Calculated properties

DD-r2SCANH predicts that MgB2SeS3 (Cm) (+0.75% biaxial strain in the (100) plane) has a computed band gap of 3.36 eV. HISS gives In2 N1 Sb1 (Pmc2₁, #26) a computed band gap of 0.00 eV. HISS predicts that Al2 As1 B2 N2 Sb1 (Cm, #8) (remark: doubtful) has a computed band gap of 0.46 eV. r2SCAN+D3(BJ) predicts that SrTaN2 (R-3m) has a computed band gap of 0.00 eV.